DFT results

Task: estimate the LAK on r2SCAN geometries result for an H atom (neighbours Zn at 1.63 Å (which has 3 O), In at 2.09 Å (5 O); nearest O at 2.24 and 2.50 Å; H at 1.94 Å) with the most spin in its sphere at an O vacancy holding two H (charge +1; as two H on metals; the missing O was bonded to 1 In, 1 Ga and 1 Zn; nearest metals Zn at 1.7 Å, Ga at 2.0 Å, In at 2.3 Å, Ga at 2.8 Å and Zn at 3.6 Å) in amorphous mixed oxide of indium, gallium and zinc in the atomic proportions 2:1:1 (remark: a learned potential made the glass; the structure isn't a minimum in HSE06; this form is never the stable one in HSE06).
Answer: isotropic ¹H HFCC 645 MHz, principal hyperfine parameter Aii of ¹H (smallest in magnitude) 639 MHz, ¹H HFCC (intermediate-magnitude principal component) 647 MHz and ¹H hyperfine coupling tensor principal component (largest in magnitude) 648 MHz

Task: estimate the r2SCAN result for an H atom (neighbours Zn at 1.67 Å (which has 3 O), Zn at 1.78 Å (4 O); nearest O at 2.46 and 2.71 Å) at interstitial H (charge 0; as H on metal; nearest metals Zn at 1.7 Å, Zn at 1.8 Å, Zn at 3.1 Å, Zn at 3.3 Å and Ga at 3.3 Å) in amorphous Ga-Zn oxide (Ga:Zn = 1:5) (remark: a learned potential made the glass; the structure isn't a minimum in HSE06; this form is never the stable one in HSE06).
Answer: isotropic ¹H HFCC 287 MHz, principal hyperfine parameter Aii of ¹H (smallest in magnitude) 286 MHz, ¹H HFCC (intermediate-magnitude principal component) 286 MHz and ¹H hyperfine coupling tensor principal component (largest in magnitude) 288 MHz

Task: estimate the r2SCAN result for an H atom (neighbours Zn at 1.77 Å (which has 5 O); nearest O at 2.33 and 2.33 Å; H at 2.25 Å) with the most spin in its sphere at an O vacancy holding two H (charge +1; as two H on metals; the missing O was bonded to 3 Ga and 1 Zn; nearest metals Ga at 1.8 Å, Ga at 2.0 Å, Ga at 2.4 Å, Zn at 2.5 Å and Ga at 3.5 Å) in amorphous mixed oxide of indium, gallium and zinc in the atomic proportions 1:4:1 (remark: a learned potential made the glass; the structure isn't a minimum in HSE06; this form is never the stable one in HSE06).
Answer: isotropic ¹H HFCC 1065 MHz, principal hyperfine parameter Aii of ¹H (smallest in magnitude) 1062 MHz, ¹H HFCC (intermediate-magnitude principal component) 1066 MHz and ¹H hyperfine coupling tensor principal component (largest in magnitude) 1067 MHz

Q: What does LAK on r2SCAN geometries give for an H atom (neighbours Zn at 1.84 Å (which has 4 O), In at 2.00 Å (4 O); nearest O at 2.60 and 2.72 Å) at an O vacancy holding one H (charge 0; as H on metal; the missing O was bonded to 2 In and 1 Zn; nearest metals In at 2.3 Å, Zn at 2.5 Å, Zn at 2.6 Å, In at 2.7 Å and In at 2.8 Å) in a-In-Zn-O (cation ratio In:Zn = 1:5) (remark: not checked against measurements; a learned potential made the glass; the structure isn't a minimum in HSE06; this form is never the stable one in HSE06)?
A: The isotropic ¹H HFCC is 66.8 MHz, the principal hyperfine parameter Aii of ¹H (smallest in magnitude) is 64.0 MHz, the ¹H HFCC (intermediate-magnitude principal component) is 65.0 MHz and the ¹H hyperfine coupling tensor principal component (largest in magnitude) is 71.5 MHz.

Task: estimate the LAK on r2SCAN geometries result for an H atom (neighbours Ga at 1.62 Å (which has 4 O), Ga at 2.13 Å (3 O); nearest O at 2.60 and 2.74 Å) at an O vacancy holding one H (charge 0; as H on metal; the missing O was bonded to 3 Ga; nearest metals Ga at 1.8 Å, Ga at 2.0 Å, Ga at 2.2 Å, Ga at 3.2 Å and Ga at 3.3 Å) in non-crystalline Ga2O3 (remark: not checked against measurements; a learned potential made the glass; this form is never the stable one in HSE06).
Answer: isotropic ¹H HFCC 32.2 MHz, principal hyperfine parameter Aii of ¹H (smallest in magnitude) 22.2 MHz, ¹H HFCC (intermediate-magnitude principal component) 23.9 MHz and ¹H hyperfine coupling tensor principal component (largest in magnitude) 50.5 MHz

Task: estimate the LAK on r2SCAN geometries result for an H atom (neighbours Zn at 1.69 Å (which has 4 O), In at 2.43 Å (4 O); nearest O at 2.27 and 2.60 Å) with the most spin in its sphere at interstitial H (charge 0; as H on metal; nearest metals Zn at 1.7 Å, In at 2.4 Å, Zn at 2.7 Å, Zn at 3.0 Å and Zn at 3.8 Å) in amorphous InGaZnO4 of low density (5.53 g/cm³) (remark: a learned potential made the glass; the structure isn't a minimum in HSE06; this form is never the stable one in HSE06).
Answer: isotropic ¹H HFCC 818 MHz, principal hyperfine parameter Aii of ¹H (smallest in magnitude) 815 MHz, ¹H HFCC (intermediate-magnitude principal component) 818 MHz and ¹H hyperfine coupling tensor principal component (largest in magnitude) 821 MHz

Q: What does r2SCAN give for an H atom (neighbours Ga at 1.61 Å (which has 3 O), In at 2.08 Å (5 O); nearest O at 2.65 and 2.67 Å) at an O vacancy holding one H (charge 0; as H on metal; the missing O was bonded to 2 In, 1 Ga and 1 Zn; nearest metals In at 1.9 Å, In at 2.0 Å, In at 2.6 Å, In at 2.8 Å and Ga at 3.4 Å) in amorphous mixed oxide of indium, gallium and zinc in the atomic proportions 2:3:1 (remark: not checked against measurements; a learned potential made the glass; this form is never the stable one in HSE06)?
A: The isotropic ¹H HFCC is 11.1 MHz, the principal hyperfine parameter Aii of ¹H (smallest in magnitude) is 9.7 MHz, the ¹H HFCC (intermediate-magnitude principal component) is 10.3 MHz and the ¹H hyperfine coupling tensor principal component (largest in magnitude) is 13.2 MHz.

Task: estimate the r2SCAN result for an H atom (neighbours In at 2.19 Å (which has 5 O); nearest O at 2.55 and 2.68 Å; H at 0.787 Å) at an O vacancy holding two H (charge +1; as H2; the missing O was bonded to 2 In and 2 Zn; nearest metals In at 2.1 Å, Zn at 2.3 Å, In at 2.6 Å, Zn at 3.0 Å and Ga at 3.4 Å) in amorphous mixed oxide of indium, gallium and zinc in the atomic proportions 1:1:2 (remark: not checked against measurements; a learned potential made the glass; it may ionize in a larger cell; this form is never the stable one in HSE06).
Answer: isotropic ¹H HFCC -19.5 MHz, principal hyperfine parameter Aii of ¹H (smallest in magnitude) 5.6 MHz, ¹H HFCC (intermediate-magnitude principal component) -31.4 MHz and ¹H hyperfine coupling tensor principal component (largest in magnitude) -32.8 MHz

Task: estimate the r2SCAN result for an H that isn't a hydroxyl's at an O vacancy holding one H (charge 0; with one electron trapped on metals) in a-In-Ga-O (cation ratio In:Ga = 1:2) (remark: not checked against measurements; a learned potential made the glass; such forms are almost never the stable ones; some sites may ionize in a larger cell).
Answer: ⟨a_iso(¹H)⟩ over 7 sites 78 MHz, min a_iso(¹H) over 7 sites 9 MHz, isotropic ¹H HFCC (max. of 7 sites) 176 MHz and variability (1 SD) of the Fermi contact term of the ¹H hyperfine interaction across 7 sites 68 MHz

Q: What does r2SCAN give for an H atom (neighbours Zn at 1.73 Å (which has 3 O), Ga at 1.85 Å (3 O); nearest O at 2.55 and 2.77 Å) at an O vacancy holding one H (charge 0; as H on metal; the missing O was bonded to 1 Ga and 3 Zn; nearest metals Ga at 1.8 Å, Zn at 1.9 Å, Zn at 2.4 Å, Zn at 2.7 Å and Ga at 2.9 Å) in amorphous mixed oxide of indium, gallium and zinc in the atomic proportions 1:3:6 (remark: not checked against measurements; a learned potential made the glass; it may ionize in a larger cell; this form is never the stable one in HSE06)?
A: The isotropic ¹H HFCC is 87.3 MHz, the principal hyperfine parameter Aii of ¹H (smallest in magnitude) is 81.6 MHz, the ¹H HFCC (intermediate-magnitude principal component) is 82.5 MHz and the ¹H hyperfine coupling tensor principal component (largest in magnitude) is 97.7 MHz.

Q: What does LAK on r2SCAN geometries give for an H atom (neighbours In at 1.87 Å (which has 4 O), In at 2.11 Å (5 O), In at 2.19 Å (5 O); nearest O at 2.54 and 2.57 Å) at an O vacancy holding two H (charge +1; as two H on metals; the missing O was bonded to 3 In; nearest metals In at 2.1 Å, In at 2.1 Å, In at 2.2 Å, Zn at 3.3 Å and Zn at 3.4 Å) in a-In-Zn-O (cation ratio In:Zn = 5:1) (remark: a learned potential made the glass; the structure isn't a minimum in HSE06; this form is never the stable one in HSE06)?
A: The isotropic ¹H HFCC is 6.2 MHz, the principal hyperfine parameter Aii of ¹H (smallest in magnitude) is 4.0 MHz, the ¹H HFCC (intermediate-magnitude principal component) is 5.1 MHz and the ¹H hyperfine coupling tensor principal component (largest in magnitude) is 9.6 MHz.

Task: estimate the HSE06 on r2SCAN geometries result for an H atom (neighbours Zn at 1.70 Å (which has 3 O), In at 2.03 Å (5 O); nearest O at 2.49 and 2.59 Å; H at 1.84 Å) at an O vacancy holding two H (charge +1; as two H on metals; the missing O was bonded to 2 In and 2 Zn; nearest metals Zn at 1.8 Å, Zn at 2.4 Å, In at 2.5 Å, In at 2.6 Å and Zn at 2.7 Å) in a-In-Zn-O (cation ratio In:Zn = 1:3) (remark: a learned potential made the glass; the structure isn't a minimum in HSE06; this form is never the stable one in HSE06).
Answer: isotropic ¹H HFCC 663 MHz, principal hyperfine parameter Aii of ¹H (smallest in magnitude) 659 MHz, ¹H HFCC (intermediate-magnitude principal component) 664 MHz and ¹H hyperfine coupling tensor principal component (largest in magnitude) 667 MHz

Task: estimate the r2SCAN result for an H atom (neighbours Zn at 1.71 Å (which has 3 O), In at 1.98 Å (5 O); nearest O at 2.46 and 2.57 Å) at interstitial H (charge 0; as H on metal; nearest metals Zn at 1.7 Å, In at 2.0 Å, Zn at 2.7 Å, In at 2.8 Å and Zn at 3.2 Å) in amorphous mixed oxide of indium, gallium and zinc in the atomic proportions 1:1:4 (remark: a learned potential made the glass; the structure isn't a minimum in HSE06; this form is never the stable one in HSE06).
Answer: isotropic ¹H HFCC 405 MHz, principal hyperfine parameter Aii of ¹H (smallest in magnitude) 404 MHz, ¹H HFCC (intermediate-magnitude principal component) 405 MHz and ¹H hyperfine coupling tensor principal component (largest in magnitude) 406 MHz

Q: What does r2SCAN give for an H atom (neighbours Ga at 1.57 Å (which has 4 O); nearest O at 2.29 and 2.64 Å) at an O vacancy holding one H (charge 0; as H on metal; the missing O was bonded to 1 In and 2 Ga; nearest metals In at 1.7 Å, Ga at 1.8 Å, In at 2.7 Å, Ga at 2.8 Å and Ga at 3.3 Å) in amorphous In-Ga-Zn oxide (In:Ga:Zn = 1:2:1) (remark: not checked against measurements; a learned potential made the glass; it may ionize in a larger cell; this form is never the stable one in HSE06)?
A: The isotropic ¹H HFCC is 18.3 MHz, the principal hyperfine parameter Aii of ¹H (smallest in magnitude) is 17.3 MHz, the ¹H HFCC (intermediate-magnitude principal component) is 17.5 MHz and the ¹H hyperfine coupling tensor principal component (largest in magnitude) is 20.0 MHz.

Q: What does r2SCAN give for an H atom (neighbours Zn at 1.70 Å (which has 4 O); nearest O at 2.32 and 2.50 Å) with the most spin in its sphere at interstitial H (charge 0; as H on metal; nearest metals Zn at 1.7 Å, Zn at 2.8 Å, Ga at 2.9 Å, In at 3.2 Å and In at 3.3 Å) in amorphous mixed oxide of indium, gallium and zinc in the atomic proportions 2:1:2 (remark: a learned potential made the glass; the structure isn't a minimum in HSE06; this form is never the stable one in HSE06)?
A: The isotropic ¹H HFCC is 983 MHz, the principal hyperfine parameter Aii of ¹H (smallest in magnitude) is 982 MHz, the ¹H HFCC (intermediate-magnitude principal component) is 983 MHz and the ¹H hyperfine coupling tensor principal component (largest in magnitude) is 985 MHz.

Q: What does LAK on r2SCAN geometries give for an H atom (neighbours Zn at 1.74 Å (which has 3 O), Zn at 1.85 Å (4 O), In at 2.04 Å (4 O); nearest O at 2.58 and 2.65 Å) at an O vacancy holding one H (charge 0; as H on metal; the missing O was bonded to 1 In and 2 Zn; nearest metals Zn at 1.8 Å, Zn at 2.0 Å, In at 2.1 Å, In at 3.2 Å and Zn at 3.3 Å) in amorphous In-Zn oxide (In:Zn = 1:2) (remark: not checked against measurements; a learned potential made the glass; it may ionize in a larger cell; this form is never the stable one in HSE06)?
A: The isotropic ¹H HFCC is 12.4 MHz, the principal hyperfine parameter Aii of ¹H (smallest in magnitude) is 11.1 MHz, the ¹H HFCC (intermediate-magnitude principal component) is 11.6 MHz and the ¹H hyperfine coupling tensor principal component (largest in magnitude) is 14.4 MHz.

Q: What does r2SCAN give for an H atom (neighbours Ga at 1.55 Å (which has 3 O), Ga at 2.00 Å (4 O); nearest O at 2.24 and 2.72 Å) at an O vacancy holding one H (charge 0; as H on metal; the missing O was bonded to 3 Ga; nearest metals Ga at 1.9 Å, Ga at 1.9 Å, Ga at 2.5 Å, Ga at 3.3 Å and Ga at 3.3 Å) in amorphous In-Ga-Zn oxide (In:Ga:Zn = 1:3:2) (remark: not checked against measurements; a learned potential made the glass; this form is never the stable one in HSE06)?
A: The isotropic ¹H HFCC is 5.6 MHz, the principal hyperfine parameter Aii of ¹H (smallest in magnitude) is 4.0 MHz, the ¹H HFCC (intermediate-magnitude principal component) is 4.9 MHz and the ¹H hyperfine coupling tensor principal component (largest in magnitude) is 7.9 MHz.

Q: What does LAK on r2SCAN geometries give for an H atom (neighbours Zn at 1.85 Å (which has 4 O), Zn at 1.89 Å (5 O); nearest O at 2.27 and 2.36 Å) with the most spin in its sphere at interstitial H (charge 0; as H on metal; nearest metals Zn at 1.8 Å, Zn at 1.9 Å, Zn at 2.4 Å, In at 2.6 Å and In at 2.9 Å) in a-In-Zn-O (cation ratio In:Zn = 2:1) (remark: a learned potential made the glass; the structure isn't a minimum in HSE06; this form is never the stable one in HSE06)?
A: The isotropic ¹H HFCC is 814 MHz, the principal hyperfine parameter Aii of ¹H (smallest in magnitude) is 812 MHz, the ¹H HFCC (intermediate-magnitude principal component) is 814 MHz and the ¹H hyperfine coupling tensor principal component (largest in magnitude) is 815 MHz.

Q: What does LAK on r2SCAN geometries give for an H atom (neighbours Zn at 1.59 Å (which has 3 O), Zn at 1.70 Å (3 O); nearest O at 2.48 and 2.75 Å) at an O vacancy holding one H (charge 0; as H on metal; the missing O was bonded to 3 In and 1 Zn; nearest metals Zn at 1.9 Å, In at 2.5 Å, Zn at 2.6 Å, In at 2.6 Å and In at 2.8 Å) in amorphous mixed oxide of indium, gallium and zinc in the atomic proportions 5:1:6 (remark: not checked against measurements; a learned potential made the glass; the structure isn't a minimum in HSE06; it may ionize in a larger cell; this form is never the stable one in HSE06)?
A: The isotropic ¹H HFCC is 10 MHz, the principal hyperfine parameter Aii of ¹H (smallest in magnitude) is 9.1 MHz, the ¹H HFCC (intermediate-magnitude principal component) is 9.5 MHz and the ¹H hyperfine coupling tensor principal component (largest in magnitude) is 11.4 MHz.

Task: estimate the r2SCAN result for an H that isn't a hydroxyl's at an O vacancy holding two H (charge +1; with a neutral H atom or a hole on O) in a-Ga-Zn-O (cation ratio Ga:Zn = 5:1) (remark: not checked against measurements; a learned potential made the glass; such forms are almost never the stable ones).
Answer: ⟨a_iso(¹H)⟩ over 4 sites 540 MHz, min a_iso(¹H) over 4 sites 6 MHz, isotropic ¹H HFCC (max. of 4 sites) 1272 MHz and variability (1 SD) of the Fermi contact term of the ¹H hyperfine interaction across 4 sites 609 MHz

Q: What does HSE06 on r2SCAN geometries give for an H that isn't a hydroxyl's at an O vacancy holding one H (charge 0; with one electron trapped on metals) in amorphous mixed oxide of indium, gallium and zinc in the atomic proportions 2:1:3 (remark: not checked against measurements; a learned potential made the glass; such forms are almost never the stable ones; most sites may ionize in a larger cell)?
A: The ⟨a_iso(¹H)⟩ over 6 sites is 56 MHz, the min a_iso(¹H) over 6 sites is 12 MHz, the isotropic ¹H HFCC (max. of 6 sites) is 124 MHz and the variability (1 SD) of the Fermi contact term of the ¹H hyperfine interaction across 6 sites is 45 MHz.

Q: What does HSE06 on r2SCAN geometries give for an H atom (neighbours In at 1.87 Å (which has 4 O), In at 1.95 Å (4 O); nearest O at 2.76 and 2.82 Å) at an O vacancy holding one H (charge 0; as H on metal; the missing O was bonded to 4 In; nearest metals In at 1.9 Å, In at 2.3 Å, Zn at 2.6 Å, In at 2.8 Å and In at 2.9 Å) in amorphous mixed oxide of indium, gallium and zinc in the atomic proportions 10:1:1 (remark: not checked against measurements; a learned potential made the glass; it may ionize in a larger cell; this form is never the stable one in HSE06)?
A: The isotropic ¹H HFCC is 25 MHz, the principal hyperfine parameter Aii of ¹H (smallest in magnitude) is 22.8 MHz, the ¹H HFCC (intermediate-magnitude principal component) is 23.2 MHz and the ¹H hyperfine coupling tensor principal component (largest in magnitude) is 29.0 MHz.

Task: estimate the LAK on r2SCAN geometries result for an H atom (neighbours Zn at 1.82 Å (which has 3 O), Zn at 1.98 Å (4 O); nearest O at 2.49 and 2.70 Å) with the most spin in its sphere at an O vacancy holding two H (charge +1; as two H on metals; the missing O was bonded to 1 In and 3 Zn; nearest metals Zn at 2.0 Å, Zn at 2.1 Å, In at 2.2 Å, Zn at 2.8 Å and Zn at 3.3 Å) in amorphous mixed oxide of indium, gallium and zinc in the atomic proportions 3:1:1 (remark: a learned potential made the glass; the structure isn't a minimum in HSE06; this form is never the stable one in HSE06).
Answer: isotropic ¹H HFCC 553 MHz, principal hyperfine parameter Aii of ¹H (smallest in magnitude) 551 MHz, ¹H HFCC (intermediate-magnitude principal component) 552 MHz and ¹H hyperfine coupling tensor principal component (largest in magnitude) 555 MHz

Q: What does HSE06 on r2SCAN geometries give for an H atom (neighbours In at 2.40 Å (which has 5 O); nearest O at 2.40 and 2.58 Å) with the most spin in its sphere at interstitial H (charge 0; as H on metal; nearest metals In at 2.4 Å, Zn at 2.7 Å, Zn at 2.8 Å, Zn at 3.0 Å and In at 3.1 Å) in amorphous mixed oxide of indium, gallium and zinc in the atomic proportions 3:1:2 (remark: a learned potential made the glass; the structure isn't a minimum in HSE06; this form is never the stable one in HSE06)?
A: The isotropic ¹H HFCC is 1315 MHz, the principal hyperfine parameter Aii of ¹H (smallest in magnitude) is 1312 MHz, the ¹H HFCC (intermediate-magnitude principal component) is 1316 MHz and the ¹H hyperfine coupling tensor principal component (largest in magnitude) is 1317 MHz.